Computed values

Crystal & Symmetry & System & Theory & Remark & Result \\
\hline
Na$_{3}$BrI$_{2}$ & Cm & chemically ordered, P1 & r²SCAN & doubtful: it includes the strain energy of another functional's geometry & relative energy vs. Imm2 ordering 1.512 meV atom⁻¹ \\
SrPbMo$_{2}$O$_{8}$ & I$\bar{4}$ & uniaxial strain ∥ [001]: +1.6%, transverse dimensions constant & HSE06 & - & nearest-neighbor distance averaged over all atoms 1.912 Å; d$_{min}$(Pb–first shell) 2.657 Å; d$_{max}$ from Pb to its first coordination shell 2.662 Å \\
Ru$_{4}$IrNi & P3m1 & - & PET-OMat-S (machine-learned potential) & - & K$_{0}$ 281 GPa \\
Sc$_{2}$Ga$_{2}$SnO$_{8}$ & C2/m & - & MACE-MPA-0 (machine-learned potential) & without LO-TO splitting & maximum zone-center phonon frequency (no LO-TO splitting) 680 cm⁻¹ \\
Pt$_{4}$SSe$_{6}$Te & P3m1 & - & r2SCAN+D3(BJ) & - & elastic modulus C$_{33}$ 25.46 GPa; elastic modulus C$_{44}$ 25.34 GPa; ν (Hill average) 0.234 \\
Ti$_{2}$WPt$_{3}$ & P3m1 & pressure: 3 GPa & r2SCAN-L & - & degree of spin polarisation around E$_{F}$ 0.71 %; maximum atom-resolved spin moment 0.453 Bohr magnetons \\
Ni$_{9}$ZnGa$_{2}$ & P4/mmm & - & PET-OMat-S (machine-learned potential) & - & Voigt–Reuss–Hill shear modulus 70.52 GPa; modulus of elasticity (Hill average) 186.7 GPa; elastic modulus C$_{11}$ 227.5 GPa; elastic modulus C$_{12}$ 151.2 GPa; elastic modulus C$_{13}$ 152.0 GPa; elastic modulus C$_{33}$ 227.1 GPa \\
InAl$_{5}$As$_{3}$P$_{3}$ & P3m1 & - & PBEsol & - & K$_{0}$ 76 GPa \\
CaMo$_{2}$O$_{5}$ & Pmmn & - & r²SCAN & - & E$_{f}$ -2.22 eV/atom \\
Ta$_{4}$Mn$_{3}$ & I4/mmm & - & PET-OMat-S (machine-learned potential) & - & frequency of the lowest Γ-point optical mode (negative values denote imaginary frequencies) 66.61 cm⁻¹ \\
ZnBi$_{2}$O$_{4}$ & C2/m & - & HSE06+BSE & - & binding energy E$_{b}$ of the lowest-energy direct exciton 0.346 eV; n at 589 nm including e–h interaction 2.493 \\
TaTi2Si2C5 & P3m1 & - & HSE06 & - & frequency of the lowest Γ-point optical mode (negative values denote imaginary frequencies) 62.52 cm⁻¹ \\
Na2Nb2Se3O & P3m1 & - & WC & doubtful & hole effective mass m$_{h}$* harmonically averaged over directions 0.944 m_e \\
FeCo$_{3}$Ni$_{3}$ & R3m & - & SevenNet-0 (machine-learned potential) & - & elastic modulus C$_{44}$ 44.61 GPa; ν (Hill average) 0.151; longitudinal wave speed c$_{L}$ in a polycrystal 4.046 km/s; polycrystalline shear wave velocity 2.594 km/s; elastic-constant Debye temperature T$_{D}$ 386.9 K \\
Fr$_{3}$HF$_{2}$ & P$\bar{3}$m1 & - & r2SCAN+SOC & - & conduction-band effective mass 0.38 m_e \\
Mg3Pb4S3Se4 & R3m & - & OFR2 & - & conduction-band effective mass 0.32 m_e \\
YScN$_{2}$ & C2/m & ε_[010] = -3%, uniaxial & rVV10 & - & calculated energy gap 0.00 eV \\
TaHfS₂Se₂ & - & isolated sheet, +2.4% in-plane biaxial strain & PBEsol & - & work function 5.04 eV \\
Ti$_{4}$CdAu & Pmmn & - & HSE06 & doubtful: it relaxed to a cell whose proportions differ from the given one's by over 8% & average volume per atom 17.5 Å³ per atom \\
LiAc$_{2}$OsSe$_{6}$ & Fm$\bar{3}$m & - & r²SCAN & - & E$_{f}$ -1.18 eV/atom \\
DyTlSe$_{2}$ & R$\bar{3}$m & - & PBEsol & - & mean carrier speed at the Fermi energy 0.553 10⁵ m/s; degree of spin polarisation around E$_{F}$ -95.63 %; maximum atom-resolved spin moment 4.772 Bohr magnetons \\
MnGe$_{4}$ & Fmmm & - & r²SCAN & - & mean density of states in a window of roughly ±0.4 eV centred on E$_{F}$ 0.414 states/eV per atom; maximum atom-resolved spin moment 2.754 Bohr magnetons \\
dicalcium germanate (Ca$_{2}$GeO$_{4}$) & Ama2 & - & SCAN & - & calculated min. direct gap 4.067 eV \\
Ti3Mo2 & R-3m & - & LDA & doubtful: it includes the strain energy of another functional's geometry & E$_{f}$ -0.10 eV/atom \\
CaLa$_{2}$ZrO$_{6}$ & R$\bar{3}$ & - & MS2 & - & median ħω of optical transitions 8.431 eV \\
AlCu$_{7}$ & P2/m & - & PBEsol & - & mean density of states in a window of roughly ±0.2 eV centred on E$_{F}$ 0.285 states/eV per atom \\
monoclinic WO3 & P21/c & +1.5% biaxial strain in the (010) plane & PBEsol & - & energy relative to the unstrained structure 3.167 meV atom⁻¹; average in-plane stress (tensile positive) 2.422 GPa \\
CsTlTcFCl5 & P42mc & - & HSE06 & doubtful: the run may have ended in a false, metastable or unconverged electronic or spin state & calculated energy gap 0.00 eV \\
Sr$_{4}$CuAuBi$_{2}$ & P4/mmm & - & vdW-DF3-opt2 & - & elastic modulus C$_{44}$ 17.96 GPa; ν (Hill average) 0.256; longitudinal wave speed c$_{L}$ in a polycrystal 3.095 km/s; polycrystalline shear wave velocity 1.772 km/s; elastic-constant Debye temperature T$_{D}$ 187.5 K \\
Cd$_{3}$Zn$_{3}$TeS$_{3}$Se$_{2}$ & Cm & - & revM06 & - & calculated energy gap 3.11 eV \\
ordered GeSe$_{0.5}$Te$_{0.5}$ & - & ultrathin sheet, -1.5% uniaxial strain along the shortest lattice vector & PBEsol & - & in-plane transverse strain 0.991 % \\
Ca2WInO6 & Fm-3m & - & r²SCAN & doubtful: the average over energy may be far from the value at the Fermi level itself, and can even change the other way & mean density of states in a window of roughly ±0.2 eV centred on E$_{F}$ 0.727 states/eV per atom \\